Simulation summary

OH-terminated SiO2(101) (α-cristobalite, single silanols, 4.9 OH nm⁻²), etch step (*O)2SiF2 + NH3(g) → (*O)SiF2(NH2) + *OH (NH3 breaking the Si-O back bond; once the site has reacted with 1 HF), 1.63 nm² cell by r2SCAN+rVV10 → Si-N distance at the transition state (a bond that the reaction forms) 1.78 Å, O-H distance at the transition state (a bond that the reaction forms) 1.16 Å, nitrogen–hydrogen separation in the transition state for the bond that breaks 1.36 Å, silicon–oxygen separation in the transition state for the bond that breaks 2.03 Å, lower bound on the imaginary frequency of the transition state 948 cm^-1
hydroxylated monoclinic ZrO2(-111) facet bearing 4.5 bridging OH groups per square nanometer, MoO2Cl2 adsorbed on a full inhibitor layer of trimethoxy(propyl)silane (bound by Si(nPr)(OMe)3 + H* → SiC5H13O2* + CH4O; 2.3 per nm²), less one molecule per cell,, 1.33 nm² cell by transition-state theory on HSE06-D3(BJ)//r2SCAN+rVV10 (remark: not checked against measurements; with estimated vibrations) → Arrhenius activation energy for molecular desorption (400 °C) 2.62 eV, common logarithm of k_des in s⁻¹ for the molecularly adsorbed species leaving intact at 250 °C -6.6, common logarithm of k_des in s⁻¹ for the molecularly adsorbed species leaving intact at 400 °C -1.0, common logarithm of k_des in s⁻¹ for the molecularly adsorbed species leaving intact at 550 °C 2.6
amorphous oxide of In and Ga in the atomic ratio 1:5, O atom (bonded to 1 In and 3 Ga at 1.91 to 2.37 Å), defect-free, quenched sample 1 by HSE06 on r2SCAN geometries (remark: such values missed their lab check; a learned potential made the glass) → oxygen-17 quadrupolar coupling C_Q -1.59 MHz
the gas-phase oxidative addition Ru(tmm)(CO)2 + NH3 → RuH(NH2)(tmm)(CO)2, tmm: trimethylenemethane by ωB97X-D3(BJ) (remark: a species has a lower, rearranged form) → Hirshfeld charge on Ru in the product 0.38 e
MgO in Fm-3m, vacancy of O next to a vacancy of O, charge 0 by r2SCAN (remark: such values missed their lab check, which had only other elements; the frozen core may make Mg's shifts 10 to 20% too large) → Mg 2p binding-energy shift from the defect-free crystal in the initial-state approximation (average of 2 atoms 1.5 Å from the defect center) -0.05 eV, Mg 2p binding-energy shift from the defect-free crystal in the initial-state approximation (average of 4 atoms 2.6 Å from the defect center) 0.03 eV, Mg 2p binding-energy shift from the defect-free crystal in the initial-state approximation (average of 4 atoms 3.3 Å from the defect center) 0.00 eV
fluorinated α-Al2O3(0001), with 5.1 terminal F and 5.1 bridging F per nm², band of the Al-F stretch of F bonded to Al (mixed with the motion of the slab's own bonds; 7 modes per cell), 1.4 nm² cell by rev-vdW-DF2 (remark: such values missed their lab check in r2SCAN+rVV10) → intensity-weighted harmonic frequency ΣI_iω_i/ΣI_i 909 cm^-1
heavily doped SiGe (F-43m) with 0.926% substitution of Ge by B ([B] = 2.2×10²⁰ cm⁻³), ordered alloy, periodic array of neutral dopants, at the undoped r2SCAN lattice, no spin-orbit coupling by LAK on r2SCAN geometries (remark: not checked against measurements) → Fermi level position below the VBM in a rigid-band model of the undoped host with the same number of holes 0.134 eV, rigid-band density of states at the Fermi level of the undoped host at the same hole concentration 2.5e+21 per eV per cm³
amorphous InGaZnO4 (cooled at 270 K/ps), O atom (bonded to 1 In, 1 Ga and 2 Zn at 1.84 to 2.18 Å), defect-free, quenched sample 4 by LAK on r2SCAN geometries (remark: such values missed their lab check; a learned potential made the glass; the sign means little, as η is near 1) → oxygen-17 quadrupolar coupling C_Q 2.36 MHz
Ti single atom + V_S(top) in free-standing 1T-PtS2 monolayer by RPBE on r2SCAN+rVV10 geometries (remark: the same calculation in r2SCAN+rVV10 missed its lab check; the top is a crossing of two electronic states) → E_TS − E_free atom for penetration through the sheet -3.19 eV
gas-phase dissociative electron attachment e⁻ + InMeF(dmp) → InF(dmp)⁻ + CH3, dmp: 3-dimethylaminopropyl by B2GP-PLYP-D3(BJ)//ωB97X-D3(BJ) (remark: not checked against measurements) → minimum energy thermochemically required for the reaction at 0 K 1.29 eV
(0001) surface of β-Si3N4 with 6.0 NH2 nm⁻² and 6.0 NH nm⁻², etch step (*N)2(*NH)Si(NH2) + COF2(g) → (*N)2(*NH)SiF + NH2(COF)(g) (COF2 replacing NH2), 1.50 nm² cell by r2SCAN+rVV10 (remark: not checked against measurements) → pre-reaction adsorption energy, negative for a bound state -0.63 eV, E_rxn, isolated reactants to isolated products -1.66 eV, ΔE_rxn (separated reactants → adsorbed products, before desorption) -2.39 eV, ΔE_des of the gaseous product 0.73 eV
self-trapped holes (a peroxide at charge +2) in amorphous In-Ga oxide (In:Ga = 1:2), on atoms within a few Å of an O site at the top of the valence band, originally bonded to Ga at 1.87 Å, In at 2.02 Å, In at 2.05 Å by r2SCAN (remark: a learned potential made the glass; not checked against measurements, and a related check on crystals missed; a single hole may be bound too weakly; one site in one model) → (+2/+1) level's depth below the conduction band minimum 1.00 eV, (+1/0) level's depth below the conduction band minimum 1.63 eV, (+2/+1) level relative to the valence band maximum 0.71 eV, (+1/0) level relative to the valence band maximum 0.08 eV
gas-phase silylation Si(CH3)3(N(CH3)2) + SiH4 → CH3Si(CH3)2SiH3 + HN(CH3)2 by transition-state theory with Eckart tunneling on r2SCAN-D4//ωB97X-D3(BJ) (remark: not checked against measurements) → decadic logarithm of the reaction rate constant in cm³ per molecule per second at 100 °C in the high-pressure limit -39.7, decadic logarithm of the reaction rate constant in cm³ per molecule per second at 200 °C in the high-pressure limit -34.2, decadic logarithm of the reaction rate constant in cm³ per molecule per second at 300 °C in the high-pressure limit -30.6, decadic logarithm of the reaction rate constant in cm³ per molecule per second at 400 °C in the high-pressure limit -28.0
pair of neutral P and Br atoms in vacuum, lowest electronic state found, head-on collision, by centre-of-mass energy by scalar-relativistic CCSD(T) (remark: not checked against measurements) → minimum internuclear distance at a collision energy of 1000 eV 0.512 Å
rhombohedral AlF3, Co atom occupying an Al lattice site (Co_Al) by r2SCAN with HSE06 band edges (remark: a further charge may be stable; this method missed its lab check) → most positive stable charge 1 e, lowest thermodynamically stable charge state -1 e
amorphous oxide of In and Ga in the atomic ratio 1:1, H on metal at an O vacancy holding two H (charge 0) by HSE06 on r2SCAN geometries (remark: such values missed their lab check, which had only other elements; a learned potential made the glass; some sites include a lasting rearrangement of the glass) → avg. absolute ²H QCC (C_Q, 8 sites) 0.067 MHz, minimum magnitude of the ²H quadrupolar coupling constant C_Q over 8 sites 0.029 MHz, upper end of the range of ²H C_Q magnitudes at 8 sites 0.087 MHz, 1σ dispersion in the magnitude of C_Q (e²qQ/h) for ²H over 8 sites 0.021 MHz